Computed values

compound, space group, case, theory, remark, result
AgCuZn2, #119, -, DFT-PBEsol, -, average DOS within approximately ±0.2 eV of the Fermi level 0.230 states/eV per atom; average Fermi velocity 12.01 10⁵ m/s; Voigt–Reuss–Hill shear modulus 26.96 GPa; modulus of elasticity (Hill average) 75.38 GPa; elastic stiffness constant C11 142.4 GPa; elastic stiffness constant C12 139.9 GPa
GaI2, C2/m, -, HISS, -, calculated largest energy gap near the Fermi level 2.192 eV; calculated HOMO-LUMO energy gap ΔE_HL 2.192 eV
Fe2Ir3Zn, P4/mmm, -, PBEsol+DMFT, -, maximum PM-phase persistent d-shell moment 1.247 μB; largest instantaneous d-shell magnetic moment 2.143 μB; mass enhancement factor 2.149
LaAuO3, P21/m, "(100) surface, 15.3 Å film", HSEsol, -, calculated energy band gap 3.29 eV
Hf3NbRh12, Im-3m, -, DFT (r2SCAN), -, ΔH_f -0.76 eV/atom
ordered Cs0.5Rb0.5Na2As0.25P0.75, #42, -, DFT (r2SCAN), doubtful, directional harmonic mean hole mass ⟨1/m_h*⟩⁻¹ 1.251 m_0
ordered Ta0.5Nb0.5SiP, #99, "As_P (next to 4 Nb, 4 P and 1 Ta), 1 in 16", DFT-PBEsol, -, substitution energy E_sub 0.41 eV
SbTi3 (101), #140, 4.6 Å film, MS-PBEl, -, average DOS within approximately ±0.2 eV of the Fermi level 0.954 states/eV per atom